First-principles data

CHC(ads) on Al3Ti(110) with Al termination by rev-vdW-DF2 => net Bader charge on the adsorbate -2.92 e, work function change on adsorption (one adsorbate per 1.4 nm²) -0.10 eV, highest harmonic wavenumber of the adsorbate 2956 cm-1
SiH2(NMe2)2 adsorbed on bare Si(100), with buckled dimers (p(2×2)), coverage 0.85 per nm², intact by r2SCAN+rVV10 (remark: partly dissociated, with a bond stretched by over 18%) => net Bader charge on the adsorbate -0.95 e, vacuum level shift on adsorption -1.22 eV
cyclo[CH2CH2CH2CH2CH] adsorbed on Ni/Si-terminated NiSi(010) (axes b < a < c) by rev-vdW-DF2 => net Bader charge on the adsorbate -0.63 e, work function change on adsorption (one adsorbate per 1.16 nm²) -0.43 eV, highest harmonic wavenumber of the adsorbate 2992 cm-1
MeCHO adsorbed on amorphous SiO2 with 4.1 F per nm², molecular adsorption, coverage 0.69 nm⁻² by r2SCAN+rVV10 (remark: one small patch, and a learned potential made the glass; the surface is metastable, as it has a lower form; at best metastable, as a reacted form is lower in r2SCAN+rVV10) => net Bader charge on the adsorbate 0.01 e, vacuum level shift on adsorption -0.29 eV
dicobalt hexacarbonyl tert-butylacetylene adsorbed on bare monoclinic ZrO2(-111), molecular adsorption, coverage 0.75 nm⁻² by r2SCAN+rVV10 (remark: at best metastable, as a reacted form is lower in r2SCAN+rVV10) => net Bader charge on the adsorbate -0.22 e, vacuum level shift on adsorption 0.07 eV
Hf(NEtMe)4 adsorbed on amorphous Al2O3 with 7.2 OH per nm², coverage 0.45 per nm², intact by r2SCAN+rVV10 (remark: one small patch, and a learned potential made the glass; the surface is metastable, as it has a lower form; at best metastable, as a reacted form is lower in r2SCAN+rVV10) => net Bader charge on the adsorbate 0.04 e, vacuum level shift on adsorption -0.46 eV
CH3CHC(O)CHC adsorbed on the Ru(0001) surface by rev-vdW-DF2 => net Bader charge on the adsorbate -1.03 e, work function change on adsorption (one adsorbate per 1.02 nm²) -0.46 eV, highest harmonic wavenumber of the adsorbate 3047 cm-1
RuO4 adsorbed on W(110), with half a layer of O in threefold hollows (2×1), coverage 0.88 per nm², intact by r2SCAN+rVV10 (remark: at best metastable, as a reacted form is lower in r2SCAN+rVV10) => net Bader charge on the adsorbate -1.67 e, work function change on adsorption 0.56 eV
cyclo[CH(O)CHCH2CH2CHCH] adsorbed on Rh(211) by rev-vdW-DF2 => net Bader charge on the adsorbate -0.51 e, work function change on adsorption (one adsorbate per 1.07 nm²) -0.54 eV, highest harmonic wavenumber of the adsorbate 3033 cm-1
HBr/chlorinated m-HfO2(-111) with 2.3 terminal + 6.9 bridging Cl nm⁻², molecular adsorption, coverage 0.76 nm⁻² by r2SCAN+rVV10 => net Bader charge on the adsorbate -0.02 e, vacuum level shift on adsorption 0.19 eV
GaMe3 adsorbed on bare C54-TiSi2(001), molecular adsorption, coverage 0.64 nm⁻² by r2SCAN+rVV10 (remark: the thin slab distorts; the surface is metastable, as it has a lower form; at best metastable, as a reacted form is lower in r2SCAN+rVV10) => net Bader charge on the adsorbate -0.40 e, work function change on adsorption -0.04 eV
O3 adsorbed on the clean Al(111) surface, molecular adsorption, coverage 0.91 nm⁻² by r2SCAN+rVV10 (remark: a lower site may have been missed; at best metastable, as a reacted form is lower in r2SCAN+rVV10; some Bader basins are ill defined) => net Bader charge on the adsorbate -1.86 e
SiCl4 adsorbed on TiN(111), with a full layer of NH in the places of the next N, coverage 1.08 per nm², intact by r2SCAN+rVV10 (remark: an idealized termination) => net Bader charge on the adsorbate -0.01 e, work function change on adsorption 0.03 eV
BO(ads) on NbSi2(10-12) with Si termination by rev-vdW-DF2 => net Bader charge on the adsorbate -1.19 e, work function change on adsorption (one adsorbate per 1.53 nm²) -0.07 eV, highest harmonic wavenumber of the adsorbate 1146 cm-1
Mo(PF3)5 on Si-terminated tetragonal MoSi2(112) by rev-vdW-DF2 => net Bader charge on the adsorbate -0.48 e, work function change on adsorption (one adsorbate per 1.65 nm²) 0.88 eV, highest harmonic wavenumber of the adsorbate 873 cm-1
Ni(CH3C(O)CC(CH3)O)(acac) adsorbed on Al/Ni-terminated NiAl(110), acac: acetylacetonate by rev-vdW-DF2 => net Bader charge on the adsorbate -2.12 e, work function change on adsorption (one adsorbate per 1.64 nm²) -1.04 eV, highest harmonic wavenumber of the adsorbate 3099 cm-1
TiCl4/chlorinated rutile-TiO2(110) (Cl_t 2.6 nm⁻², Cl_br 2.6 nm⁻²), molecular adsorption, coverage 0.87 nm⁻² by r2SCAN+rVV10 => net Bader charge on the adsorbate 0.02 e, vacuum level shift on adsorption 0.16 eV
H* on Mo(110) with 5.3 pre-adsorbed C* per nm², supercell area of 1.12 nm² by rev-vdW-DF2 (remark: the surface itself rearranges; the layer rearranges into a lower form than its reference) => net Bader charge on the adsorbate -0.47 e, work function change on adsorption -0.01 eV, highest harmonic wavenumber of the adsorbate 1135 cm-1
H2 adsorbed on the hydroxylated (010) surface of β-Ga2O3 bearing 5.8 terminal OH/nm² and 5.8 bridging OH/nm², molecular adsorption, coverage 0.73 nm⁻² by r2SCAN+rVV10 => net Bader charge on the adsorbate 0.01 e, vacuum level shift on adsorption -0.02 eV
SiH2OC(CH3)(CHC(CH3)(O))* on Si-terminated CoSi2(111) by rev-vdW-DF2 => net Bader charge on the adsorbate -1.51 e, work function change on adsorption (one adsorbate per 1.12 nm²) -0.60 eV, highest harmonic wavenumber of the adsorbate 3034 cm-1
H2O2 on AlN(0001) with the top Al atoms 75% NH2- and 25% NH3-covered, molecular adsorption, coverage 1.00 nm⁻² by r2SCAN+rVV10 (remark: the slab has an unscreened polarization field) => net Bader charge on the adsorbate -0.07 e, vacuum level shift on adsorption 0.50 eV
atomic Ta adsorbed on N-terminated ε-TaN(10-11) by rev-vdW-DF2 => net Bader charge on the adsorbate 0.81 e, work function change on adsorption (one adsorbate per 1.12 nm²) -0.44 eV, highest harmonic wavenumber of the adsorbate 183 cm-1
SiFN(CH3)2 on Si-terminated RhSi(011) in the MnP structure, indexed with b < a < c by rev-vdW-DF2 => net Bader charge on the adsorbate 0.23 e, work function change on adsorption (one adsorbate per 1.58 nm²) -0.52 eV, highest harmonic wavenumber of the adsorbate 3027 cm-1
AlMe3 adsorbed on fluorinated hexagonal La2O3(0001), with 15.0 F per nm², molecular adsorption, coverage 0.83 nm⁻² by r2SCAN+rVV10 (remark: one of several forms of this termination; the surface is metastable, as it has a lower form) => net Bader charge on the adsorbate 0.10 e, vacuum level shift on adsorption 0.06 eV
CCH2OH adsorbed on Co(0001) by rev-vdW-DF2 => net Bader charge on the adsorbate -0.46 e, work function change on adsorption (one adsorbate per 0.85 nm²) 0.03 eV, highest harmonic wavenumber of the adsorbate 3550 cm-1
CHF3 adsorbed on the clean Ir(111) surface, molecular adsorption, coverage 0.98 nm⁻² by r2SCAN+rVV10 => net Bader charge on the adsorbate -0.04 e, work function change on adsorption 0.12 eV
AlClI3 adsorbed on Al/Sc-terminated Al3Sc(111) by rev-vdW-DF2 (remark: some starts fell apart, so it may be short-lived) => net Bader charge on the adsorbate -0.72 e, work function change on adsorption (one adsorbate per 1.16 nm²) 0.55 eV, highest harmonic wavenumber of the adsorbate 510 cm-1
Mo(NH2)I adsorbed on Mo/N-terminated β-Mo2N(001) by rev-vdW-DF2 (remark: the program warned about an electronic state) => net Bader charge on the adsorbate -0.45 e, work function change on adsorption (one adsorbate per 1.08 nm²) -0.29 eV, highest harmonic wavenumber of the adsorbate 3403 cm-1
ClF3 adsorbed on hydroxylated wurtzite ZnO(10-10), with 3.0 terminal OH, 3.0 bridging OH and 3.0 H2O per nm², coverage 0.75 per nm², intact by r2SCAN+rVV10 (remark: partly dissociated, with a bond stretched by over 18%; at best metastable, as a reacted form is lower in r2SCAN+rVV10; a bond of the surface opens) => net Bader charge on the adsorbate -0.47 e, vacuum level shift on adsorption 0.74 eV
CHCHCHC adsorbed on the Pt(111) surface by rev-vdW-DF2 => net Bader charge on the adsorbate -0.17 e, work function change on adsorption (one adsorbate per 1.29 nm²) -0.59 eV, highest harmonic wavenumber of the adsorbate 3047 cm-1
N2H4 adsorbed on the clean Cu(111) surface, molecular adsorption, coverage 1.14 nm⁻² by r2SCAN+rVV10 => net Bader charge on the adsorbate 0.11 e, work function change on adsorption -1.59 eV
Mo(CO)4(ads) on Mo3Si(110) with Si termination by rev-vdW-DF2 (remark: some starts fell apart, so it may be short-lived) => net Bader charge on the adsorbate -0.19 e, work function change on adsorption (one adsorbate per 1.35 nm²) 0.48 eV, highest harmonic wavenumber of the adsorbate 2004 cm-1